{"compound": "OH-terminated α-cristobalite SiO2(101) with 4.9 OH nm⁻² as single silanols", "system": "reaction B-O-H* + AlMe3 → B-O-AlMe2* + CH4 (next cycle's ligand exchange; following O-H* + BCl3 → O-BCl2* + HCl and then O-BCl2* + H2O → O-BCl(OH)* + HCl and then O-BCl(OH)* + H2O → O-B(OH)2* + HCl; the grafted B is bonded to one O of the surface), 1.63 nm² cell", "method": "HSE06-D3(BJ)//r2SCAN+rVV10", "remark": "not checked against measurements; other bonds change too", "energy of reaction ΔEr (reactants and products both separated) [eV]": -2.60, "ΔE_rxn from separated reactants to products still adsorbed on the surface [eV]": -2.79, "energy required to desorb the gaseous product [eV]": 0.19}
{"compound": "the reaction Al(CH3)3Cl* + NiCl* → Al(CH3)2Cl* + Ni(CH3)Cl* on Al-terminated Ni2Al3(10-11)", "method": "r2SCAN+rVV10//rev-vdW-DF2", "remark": "this method puts whole depositions too far uphill", "ΔE_rxn (species adsorbed separately) [eV]": -0.54}
{"compound": "RuAl(110) at a terrace Cl density of 4.0 per nm²", "system": "etch step *RuCl2 + *Cl → RuCl3(g) (the Ru is an adatom, and takes Cl from the terrace), 1.00 nm² cell", "method": "r2SCAN+rVV10", "remark": "not checked against measurements; r2SCAN+rVV10's magnetism here may be an artefact", "ΔE to the adsorbed final state, prior to desorption [eV]": 0.87, "energy of reaction forming the adsorbed product, lowest-energy structure found [eV]": 0.51}
{"compound": "the reaction CH2CHCH(CH2)O* → CH2CCH(CH2)O* + H* on Rh(100)", "method": "RPBE//rev-vdW-DF2", "remark": "not checked against measurements", "ΔE_rxn (species adsorbed separately) [eV]": 0.33}